DFT results

a-InGaZnO$_4$, O atom (neighbours Ga at 2.04 Å (which has 5 O), In at 2.08 Å (5 O), In at 2.09 Å (5 O), Zn at 2.26 Å (5 O); 2.48 Å from the defect) at interstitial H (charge -1; as H on metal; nearest metals Zn at 1.6 Å, Ga at 1.8 Å, Ga at 2.7 Å, In at 3.1 Å and Ga at 3.3 Å)
functional: DFT-r2SCAN
remark: not checked against measurements; a learned potential made the glass; usually not the lowest form at this charge; without the cell's charged background, about 0.2 eV higher per unit of positive charge; with the core hole its sign may differ
O 1s XPS binding energy shift (initial-state approximation) referenced to the mean of all O sites in the defect-free film: -0.14 eV
initial-state chemical shift of the O 1s XPS binding energy from the same atom's defect-free value: -0.95 eV